Calculated properties

Compound & Symmetry & System & Theory & Remark & Result \\
\hline
rhombohedral yttrium oxide fluoride & - & Cuᵢ defect & DD-RSH-CAM & a lower state may be missing; this method missed its lab check on levels & emission FWHM at 300 K for electron capture in charge state +2 0.78 eV \\
F⁺ fragment ion production via e⁻ + ReOF → ReO + F⁺ + 2e⁻ in the gas phase & - & - & PBE0-D3(BJ)//ωB97X-D3(BJ) & not checked against measurements; a ground state's spin is unsure; lacks the spin-orbit correction & thermochemical threshold E_th(0 K) 23.30 eV \\
amorphous SiO2 with 4.1 OH per nm² & - & reaction O-H* + Ru(cymene)(chd) → O-Ru(chd)(cymene·H)* (Ru(cymene)(chd) = (1,3-cyclohexadiene)(p-cymene)ruthenium) at a full inhibitor layer of acetic acid (bound by AcOH + OH* → C2H3O2* + H2O; 3.4 per nm²), 1.45 nm² cell & rev-vdW-DF2//r2SCAN+rVV10 & not checked against measurements; one patch of a glass that a learned potential made; the slab has a lower form & reaction energy to the adsorbed products, relative to the separated reactants 1.35 eV \\
In-Ga-Zn oxide (amorphous, 2:1:1 metal atomic ratio) & - & O atom (bonded to 1 In, 1 Ga and 1 Zn; 3.80 Å from the defect) at interstitial H (charge -1; as H on metal; nearest metals Ga at 1.7 Å, Ga at 1.7 Å, Ga at 2.8 Å, Ga at 3.1 Å and Zn at 3.3 Å) & r2SCAN meta-GGA & not checked against measurements; a learned potential made the glass; usually not the lowest form at this charge; without the cell's charged background, about 0.2 eV higher per unit of positive charge; with the core hole its sign may differ & O 1s BE shift (initial state only) vs. mean O BE of the defect-free film -0.04 eV; initial-state ΔBE(O 1s) vs. the same atom without the defect 0.00 eV \\
gas-phase reaction CrO2(OiPr)2 → CrO2(OiPr) + OiPr & - & - & ωB97M-V//PBE0-D3(BJ) & not checked against measurements; unsure, as CCSD(T) disagrees & ΔH_diss(298 K) of the bond 281.8 kJ mol⁻¹; Gibbs free energy change of the reaction at 298 K and 1 bar 217 kJ mol⁻¹; Gibbs free energy change of the reaction at 500 K and 1 bar 172 kJ mol⁻¹; Gibbs free energy change of the reaction at 700 K and 1 bar 128 kJ mol⁻¹ \\
the gas-phase reaction ZnMeBr → ZnMe + Br & - & - & ωB97M-V//PBE0-D3(BJ) in PySCF & - & ΔH_diss(298 K) of the bond 396.5 kJ mol⁻¹ \\
gaseous SiMe2(SiMe3) & - & name: dimethyl(trimethylsilyl)silicon & binary-encounter-Bethe (BEB) theory on Hartree-Fock orbitals with an ωB97M-V threshold & not checked against measurements & total electron ionization (EI) cross-section maximum 21.7 Å²; electron energy at the peak of the ionisation cross section 68 eV \\
gaseous SiFCl3 & - & name: trichlorofluorosilane & r2SCAN-D4//ωB97X-D3(BJ) & this method's mean absolute error is over its lab check's limit & IE_v 11.44 eV; electron affinity (adiabatic) 0.76 eV \\
the reaction SiH2* → SiH* + H* on Ni(111) & - & - & RPBE//rev-vdW-DF2 & - & forward activation barrier from the adsorbed reactant 0.02 eV \\
the reaction Rh(acac)2* → Rh(acac)* + acac* on Rh(211) & - & acac: acetylacetonate & r2SCAN+rVV10//rev-vdW-DF2 & this method puts whole depositions too far uphill; the slab's lower magnetic state isn't used & surface reaction energy ΔE, each adsorbate in its own cell -0.41 eV \\
atomic B on the stepped Mo(321) surface & - & 1.8 B atoms/nm², most stable site & BEEF-vdW on rescaled rev-vdW-DF2 geometries & the same calculation in rev-vdW-DF2 missed its lab check on pure metals & binding energy of B to the surface with respect to gaseous BH₃ minus 3/2 H₂ (negative when exothermic) -1.07 eV \\
NiAl (nickel monoaluminide) & Pm3̄m & free-standing 0.72 nm thick (100) film, 5 atomic layers, both faces Al-terminated, with 6.1 H atoms/nm² adsorbed in an ordered layer on the top face, 300 K, current along [011] & PBEsol on rescaled r2SCAN geometries & not checked against measurements & ballistic conductance divided by width (G_b/W) 7.92 G₀/nm; ballistic Landauer conductance per cross-sectional area G/A 0.858 ×10¹⁵ S/m²; specific ballistic conductance (G/A) divided by its bulk value 0.832; conductivity relative to bulk at the same constant relaxation time 0.871 \\
F⁺ fragment ion production via e⁻ + RhOF → RhO + F⁺ + 2e⁻ in the gas phase & - & - & CCSD(T)//ωB97X-D3(BJ) & not checked against measurements; some of this molecule's thresholds have a large triples correction & thermochemical threshold E_th(0 K) 21.46 eV \\
amorphous phase of Al₂SiO₅ & - & reaction Al-O + H2O → Al-OH + H-O of one molecule with one Al-O bond, at one 1.7 Å bond picked for a low transition state and for a low product, with the attacked Al bonded to 4 O, and the leaving O to 2 Al at an angle of 126° to the bond & PBE0-D3(BJ) on r2SCAN+rVV10 geometries & a learned potential made the glass; the attacked bond doesn't fully break & theoretical band gap E_g at Γ for the transition structure 6.63 eV; theoretical E_g (supercell, Γ, product state) 6.66 eV \\
gas-phase reaction SiH3(NHMe) → SiH4 + HN=CH2 & - & - & ωB97M-V//PBE0-D3(BJ) & not checked against measurements & enthalpy of activation, ΔH‡, at T = 298 K for one step 337.7 kJ mol⁻¹; one-step free-energy barrier, ΔG‡, at T = 298 K and p = 1 bar 343 kJ mol⁻¹; one-step free-energy barrier, ΔG‡, at T = 500 K and p = 1 bar 346 kJ mol⁻¹; one-step free-energy barrier, ΔG‡, at T = 700 K and p = 1 bar 348 kJ mol⁻¹ \\
InGaZnO₄ in the R3m structure with 11.1% Hf occupancy of the In positions (dopant density 1.4×10²¹ cm⁻³) & - & crystal with Ga and Zn in separate layers, periodic array of neutral dopants, at the undoped r2SCAN lattice, site symmetry m, no spin-orbit coupling & TASK on r2SCAN geometries & the same calculation in HSE06 missed its lab check; another form is close in energy, and other methods may prefer it & theoretical Δ(E_C − E_V) on doping for the host-like band edges -0.001 eV \\